When single Zr atom on freestanding pristine monolayer 1T-PtS<sub>2</sub> is calculated with RPBE on r2SCAN+rVV10 geometries (remark: the same calculation in r2SCAN+rVV10 missed its lab check), the binding strength at the deepest site, measured from the isolated atom (positive if bound) is 7.15 eV and the energy of the transition state for crossing the sheet, with the free atom as zero is -4.36 eV.
We ran rev-vdW-DF2 on r2SCAN+rVV10 geometries on one Ta atom on free-standing monolayer h-BN with a six-atom hole (one ring) (remark: the same calculation in r2SCAN+rVV10 missed its lab check) and found that its binding strength at the deepest site, measured from the isolated atom (positive if bound) is 8.03 eV and its energy of the lowest-energy site referenced to the adatom on the pristine sheet is -7.37 eV.
When one Ti atom on free-standing monolayer 1H-WS2 with O in place of one S of the upper face is calculated with RPBE on r2SCAN+rVV10 geometries (remark: the same calculation in r2SCAN+rVV10 missed its lab check), the binding strength at the deepest site, measured from the isolated atom (positive if bound) is 2.30 eV, the energy of the transition state for crossing the sheet, with the free atom as zero is 1.25 eV, the energy of the lowest-energy site referenced to the adatom on the pristine sheet is -0.76 eV and the transition-state energy of through-layer migration, adatom on the pristine layer as reference is 2.79 eV.
When isolated Pd atom on substrate-free 1T-HfSe<sub>2</sub> single layer with a cross-layer Se vacancy pair on nearest-neighbour top and bottom sites is calculated with RPBE on r2SCAN+rVV10 geometries (remark: the same calculation in r2SCAN+rVV10 missed its lab check; the empty opening is metastable), the binding strength at the deepest site, measured from the isolated atom (positive if bound) is 4.18 eV, the energy of the transition state for crossing the sheet, with the free atom as zero is -3.09 eV, the energy of the lowest-energy site referenced to the adatom on the pristine sheet is -1.71 eV and the transition-state energy of through-layer migration, adatom on the pristine layer as reference is -0.62 eV.
We ran PBEsol on rescaled r2SCAN geometries on interstitial C paired with Al substituting for Ru in elemental ruthenium [P6<sub>3</sub>/mmc] (96-site supercell, 3.33 Å apart, sharing 3 host neighbours, C beside 6 Ru) (remark: not checked against measurements; the interaction reaches far, so further shells and periodic images may matter) and found that its binding energy (positive for attraction) is 0.170 eV.
When interstitial N paired with Si substituting for Cu in copper [Fm-3m] (108-site supercell, 4.04 Å apart, sharing 1 host neighbour, N beside 6 Cu) is calculated with RPBE on rescaled r2SCAN geometries (remark: not checked against measurements; may not be converged with the k-mesh), the binding energy (positive for attraction) is 0.010 eV.
We ran r2SCAN+rVV10 on single molybdenum atom on free-standing graphene with a divacancy whose 4 rim carbons each carry one H (remark: this method missed its lab check; a lower state that displaces an atom of the sheet isn't counted) and found that its binding strength at the deepest site, measured from the isolated atom (positive if bound) is 1.69 eV, its adsorption energy at the most stable site relative to bulk Mo, negative if more stable than the bulk is 4.30 eV and its energy of the lowest-energy site referenced to the adatom on the pristine sheet is -1.39 eV.
We ran rev-vdW-DF2 on r2SCAN+rVV10 geometries on one Fe atom on free-standing monolayer GaSe with one Se vacancy in the upper face (remark: the same calculation in r2SCAN+rVV10 missed its lab check) and found that its binding strength at the deepest site, measured from the isolated atom (positive if bound) is 4.58 eV, its energy of the transition state for crossing the sheet, with the free atom as zero is -2.13 eV, its energy of the lowest-energy site referenced to the adatom on the pristine sheet is -3.73 eV and its transition-state energy of through-layer migration, adatom on the pristine layer as reference is -1.28 eV.
We ran HSE06+rVV10 on r2SCAN+rVV10 geometries on single Pt atom on freestanding pristine monolayer 1T-SnS<sub>2</sub> (remark: the same calculation in r2SCAN+rVV10 missed its lab check) and found that its binding strength at the deepest site, measured from the isolated atom (positive if bound) is 4.65 eV and its energy of the transition state for crossing the sheet, with the free atom as zero is -2.42 eV.
We ran r2SCAN+rVV10 on one Sb atom adsorbed on free-standing monolayer graphene with a pentagon-heptagon grain boundary of tilt angle 21.8° (remark: this method missed its lab check) and found that its binding strength at the deepest site, measured from the isolated atom (positive if bound) is 0.18 eV, its energy of the transition state for crossing the sheet, with the free atom as zero is 7.89 eV, its adsorption energy at the most stable site relative to bulk Sb, negative if more stable than the bulk is 2.61 eV, its ΔE<sub>TS</sub> for passing through the sheet (ref. bulk Sb) is 10.68 eV, its energy of the lowest-energy site referenced to the adatom on the pristine sheet is -0.01 eV and its transition-state energy of through-layer migration, adatom on the pristine layer as reference is 8.05 eV.
We ran PBEsol on rescaled r2SCAN geometries on the Si-F pair (Si on Al's site and F off-centre on a vacant Al site) in Al [Fm-3m] (108-site supercell) (remark: the same calculation in r2SCAN missed its lab check on indium's pairs in Cu and Ag; takes r2SCAN's k-mesh correction, which is too large for this functional; may include binding to the vacancy beside F) and found that its E<sub>b</sub> of the most stable configuration found (E<sub>b</sub> > 0 for attraction) is 0.070 eV.
We ran HSE06+rVV10 on r2SCAN+rVV10 geometries on individual Ni atom on a free-standing 1H-MoTe<sub>2</sub> monolayer in which O occupies one Te site of the upper Te plane (remark: the same calculation in r2SCAN+rVV10 missed its lab check) and found that its binding strength at the deepest site, measured from the isolated atom (positive if bound) is 2.48 eV and its energy of the transition state for crossing the sheet, with the free atom as zero is -1.75 eV.
When Hf single atom on pristine 1H-phase WS<sub>2</sub> monolayer, free-standing is calculated with rev-vdW-DF2 on r2SCAN+rVV10 geometries (remark: the same calculation in r2SCAN+rVV10 missed its lab check; a lower state that displaces an atom of the sheet isn't counted), the binding strength at the deepest site, measured from the isolated atom (positive if bound) is 2.02 eV.
We ran PBEsol on rescaled r2SCAN geometries on the defect pair formed by two off-centre C-on-Ni substitutionals in nickel monoaluminide [Pm-3m] (CsCl type structure, 108-site supercell, 3.18 Å apart, on lattice sites 2.86 Å apart, sharing 1 host neighbour, each C beside 1 Ni and 4 Al) (remark: not checked against measurements; the lone C has another site of nearly the same energy; may include binding to the vacancy beside C) and found that its binding energy (positive for attraction) is 0.245 eV.
We ran rev-vdW-DF2 on r2SCAN+rVV10 geometries on one Re atom on free-standing monolayer 1H-MoS2 with one Mo vacancy (remark: the same calculation in r2SCAN+rVV10 missed its lab check; a second code binds it more weakly) and found that its binding strength at the deepest site, measured from the isolated atom (positive if bound) is 13.24 eV.
When single Li atom on freestanding monolayer h-BN with a divacancy is calculated with r2SCAN+rVV10 (remark: this method missed its lab check), the binding strength at the deepest site, measured from the isolated atom (positive if bound) is 4.69 eV, the energy of the transition state for crossing the sheet, with the free atom as zero is -4.20 eV, the adsorption energy at the most stable site relative to bulk Li, negative if more stable than the bulk is -3.07 eV, the ΔE<sub>TS</sub> for passing through the sheet (ref. bulk Li) is -2.58 eV, the energy of the lowest-energy site referenced to the adatom on the pristine sheet is -4.55 eV and the transition-state energy of through-layer migration, adatom on the pristine layer as reference is -4.05 eV.